Computed values

Formula  System  Functional  Minimum adsorbate–surface C–Mo distance [Å]  Minimum adsorbate–surface O–Mo distance [Å]  Carbon–hydrogen bond length in the adsorbate [Å]  Carbon–oxygen bond length in the adsorbate [Å]
HCO adsorbed on Mo(321) precovered with 2.7 CH2CHCH2 per nm²  1.11 nm² cell  rev-vdW-DF2  2.13  2.08  1.11  1.39